DFT results

DFT (LDA) predicts that Sc2SSe2 (Immm) has a lowest Γ-point phonon frequency excluding acoustic modes (imaginary reported as negative) of 112.6 cm⁻¹.